Calculated properties

Calculations on the band of the Si-O stretch of OH bonded to Si (mixed with the bend of OH bonded to Si; motion of the slab's own bonds; 5 modes per cell) at the reacting site after the step Hf-O-H* + AlMe3 → Hf-O-AlMe2* + CH4 (earlier: HfCl4 binds at O-H and loses Cl as HCl, then H2O replaces the grafted group's Cl with OH, releasing HCl (three times)) on α-cristobalite SiO$_{2}$(101) slab bearing 4.9 single silanols (≡Si-OH) per square nanometer of surface (1.6 nm² supercell) with r2SCAN+rVV10 (remark: such values missed their lab check in r2SCAN+rVV10; the product may have lower forms) yield a position of the band's lowest-lying mode in the harmonic approximation of 927 1/cm, a harmonic wavenumber of the highest mode in the band of 1000 1/cm, a harmonic vibrational frequency for an electric field normal to the surface of 947 1/cm and a band position (harmonic, electric vector parallel to the surface) of 941 1/cm.